transition-state theory on HSE06-D3(BJ)//r2SCAN+rVV10 run on amorphous Si3N4 with 4.3 NH2 and 4.3 NH per 100 Å² of surface, butanal adsorbed, slab cell with a surface area of 1.16 nm² (remark: not checked against measurements; one patch of a glass that a learned potential made; the slab has a lower form) finished: Arrhenius activation energy of molecular desorption (250 °C) = 0.62 eV, log10 of the rate constant of molecular desorption in s⁻¹ (150 °C) = 9.5, log10 of the rate constant of molecular desorption in s⁻¹ (250 °C) = 11.0, log10 of the rate constant of molecular desorption in s⁻¹ (350 °C) = 11.9, log10 of the rate constant of molecular desorption in s⁻¹ (450 °C) = 12.6
transition-state theory on HSE06-D3(BJ)//r2SCAN+rVV10 run on methylated a-SiO2 representing SiOCH, with surface densities of 2.8 nm⁻² for Si-CH3 and 1.4 nm⁻² for OH, AlCl3 adsorbed, slab cell with a surface area of 1.45 nm² (remark: not checked against measurements; one patch of a glass that a learned potential made; the slab may have a lower form) finished: Arrhenius activation energy of molecular desorption (250 °C) = 1.40 eV, log10 of the rate constant of molecular desorption in s⁻¹ (150 °C) = 0.2, log10 of the rate constant of molecular desorption in s⁻¹ (250 °C) = 3.4, log10 of the rate constant of molecular desorption in s⁻¹ (350 °C) = 5.6, log10 of the rate constant of molecular desorption in s⁻¹ (450 °C) = 7.1
transition-state theory on r2SCAN+rVV10 run on amorphous Al2O3 with 7.2 OH per nm², MoO2Cl2 adsorbed on a full inhibitor layer of butylamine (bound by BuNH2 + OH* → C4H10N* + H2O; 3.6 per nm²), less one molecule per cell,, 1.11 nm² cell (remark: not checked against measurements; one patch of a glass that a learned potential made; the slab has a lower form; with estimated vibrations) finished: Arrhenius activation energy of molecular desorption (400 °C) = 1.35 eV, log10 of the prefactor of molecular desorption in s⁻¹ (400 °C) = 17.9, log10 of the rate constant of molecular desorption in s⁻¹ (250 °C) = 4.9, log10 of the rate constant of molecular desorption in s⁻¹ (400 °C) = 7.8, log10 of the rate constant of molecular desorption in s⁻¹ (550 °C) = 9.7
transition-state theory on optB88-vdW//r2SCAN+rVV10 run on clean W(110), HfCl4 adsorbed on a full inhibitor layer of butanethiol (bound by BuSH → C4H9* + S* + ½ H2; 2.7 per nm²), slab cell with a surface area of 1.48 nm² (remark: not checked against measurements; with estimated vibrations) finished: Arrhenius activation energy of molecular desorption (250 °C) = 0.61 eV, log10 of the rate constant of molecular desorption in s⁻¹ (150 °C) = 9.2, log10 of the rate constant of molecular desorption in s⁻¹ (250 °C) = 10.6, log10 of the rate constant of molecular desorption in s⁻¹ (350 °C) = 11.5
transition-state theory on optB88-vdW//r2SCAN+rVV10 run on clean Ru(0001), (benzene)(1,3-cyclohexadiene)ruthenium adsorbed on a full inhibitor layer of acetylacetone (enol) (bound by Hacac → C5H7O2* + ½ H2; 2.5 per nm²), less one molecule per cell,, slab cell with a surface area of 1.57 nm² (remark: not checked against measurements; with estimated vibrations) finished: Arrhenius activation energy of molecular desorption (250 °C) = 0.87 eV, log10 of the rate constant of molecular desorption in s⁻¹ (150 °C) = 7.5, log10 of the rate constant of molecular desorption in s⁻¹ (250 °C) = 9.5, log10 of the rate constant of molecular desorption in s⁻¹ (350 °C) = 10.8
transition-state theory on rev-vdW-DF2//r2SCAN+rVV10 run on bare Mo(110), tetraisopropoxohafnium adsorbed, 1.54 nm² cell (remark: this method missed its lab check on desorption) finished: Arrhenius activation energy of molecular desorption (250 °C) = 3.18 eV, log10 of the rate constant of molecular desorption in s⁻¹ (150 °C) = -15.3, log10 of the rate constant of molecular desorption in s⁻¹ (250 °C) = -8.0, log10 of the rate constant of molecular desorption in s⁻¹ (350 °C) = -3.1, log10 of the rate constant of molecular desorption in s⁻¹ (450 °C) = 0.4